First-principles data

Within HSE06 hybrid DFT, N incorporated on the O sublattice in HfO2 [Pca21] (substitutional site 4a, first coordination shell 3 × Hf and 1 × O, average site-to-neighbour distance 2.21 Å) is found to have a distance from the N atom to its nearest neighbour, O (charge +5) of 1.26 Å, a displacement of the N atom from the lattice site (charge +5) of 1.88 Å, a distance from the N atom to its nearest neighbour, O (charge +4) of 1.32 Å, a displacement of the N atom from the lattice site (charge +4) of 1.56 Å, a distance from the N atom to its nearest neighbour, O (charge +3) of 1.43 Å and a displacement of the N atom from the lattice site (charge +3) of 1.43 Å.

Within HSE06 hybrid DFT, N at an interstitial site in tausonite (SrTiO3) (remark: this charge state isn't settled) is found to have a distance from the N atom to its nearest neighbour, O (charge +3) of 1.24 Å, a distance from the N atom to its nearest neighbour, O (charge +2) of 1.34 Å, a distance from the N atom to its nearest neighbour, O (charge 0) of 1.30 Å and a distance from the N atom to its nearest neighbour, O (charge -1) of 1.42 Å.

Within DD-RSH-CAM, N on F's site in rhombohedral YOF [R-3m] is found to have a distance from the N atom to its nearest neighbour, O (charge +4) of 1.22 Å, a displacement of the N atom from the lattice site (charge +4) of 0.38 Å, a distance from the N atom to its nearest neighbour, O (charge +3) of 1.32 Å, a displacement of the N atom from the lattice site (charge +3) of 0.24 Å, a distance from the N atom to its nearest neighbour, O (charge +2) of 1.23 Å and a displacement of the N atom from the lattice site (charge +2) of 1.37 Å.

Within HSE06 hybrid DFT, N at an interstitial site in tetragonal BaTiO3 (remark: the perfect host is probably unstable at 0 K) is found to have a distance from the N atom to its nearest neighbour, O (charge +3) of 1.24 Å, a distance from the N atom to its nearest neighbour, O (charge +2) of 1.34 Å, a distance from the N atom to its nearest neighbour, O (charge 0) of 1.29 Å and a distance from the N atom to its nearest neighbour, O (charge -1) of 1.39 Å.

N at an interstitial site in Pb2ZrTiO6 [R3m] was studied in HSE06 hybrid DFT, where its distance from the N atom to its nearest neighbour, O (charge +3) equals 1.26 Å, its distance from the N atom to its nearest neighbour, O (charge 0) equals 1.33 Å and its distance from the N atom to its nearest neighbour, O (charge -1) equals 1.44 Å.